DFT results

Task: estimate the r²SCAN ΔSCF result for an O atom (of a hydroxyl; neighbours Ga at 1.84 Å (which has 4 O), Ga at 1.99 Å (3 O); H at 1.017 Å; 1.02 Å from the defect) at interstitial H (charge -1; as a hydroxyl; nearest metals Ga at 2.4 Å, Ga at 2.4 Å, Zn at 2.5 Å, In at 3.1 Å and In at 3.2 Å) in melt-quenched amorphous InGaZnO₄ (quench rate 3 K/ps) (remark: a learned potential made the glass; metals trap two of the electrons, and in HSE06 such forms are almost never as stable as charge +1; includes a lasting rearrangement of the glass; without the cell's charged background, about 0.2 eV higher per unit of positive charge).
Answer: core-electron binding energy shift ΔCEBE of O 1s from the O mean in the defect-free film 0.96 eV